First-principles data

Compound  Symmetry  System  Theory  Cleaving energy [J m⁻²]
Hf₄TiSnS₁₂  P-1  freestanding sheet, 2-layer-thick film  rev-vdW-DF2  0.33
SnMoS2Se2  Cm  sheet, 2 layers  PBE+D3(BJ)  0.50